Calculated properties

- NbO(PO4) (#85): r²SCAN distance to the next valence band 0.00 eV
- Rb2KSbF6 (R3): r²SCAN distance to the next valence band 2.29 eV
- Bi6O8S (#148): r²SCAN distance to the next valence band 0.00 eV
- Rb2CuRhBr6 (#164): r2SCAN+rVV10 distance to the next valence band 0.00 eV
- Rb3KMg2Sn2 (#6): r²SCAN distance to the next valence band 0.22 eV
- KTl2Cl3 (Immm): r2SCAN+rVV10 distance to the next valence band 0.37 eV
- C14H17NO2S3 (#2): r2SCAN+rVV10 distance to the next valence band 0.00 eV
- RbGaI2 (#166): r2SCAN+rVV10 distance to the next valence band 0.87 eV
- LiMnO4 (#63): r²SCAN distance to the next valence band 0.00 eV
- LiCu2PSe4 (#121): r²SCAN distance to the next valence band 0.00 eV
- CeTh4O10 (#166): r²SCAN distance to the next valence band 0.02 eV
- SrHfO3 (#99): r²SCAN distance to the next valence band 0.00 eV
- YTiTaO6 (P-31c): r²SCAN distance to the next valence band 0.00 eV
- Rb2LiCdBr5 (#36): r2SCAN+rVV10 distance to the next valence band 0.00 eV
- InB3O6 (#72): r²SCAN distance to the next valence band 0.20 eV
- Al2CO (#166): r²SCAN distance to the next valence band 0.00 eV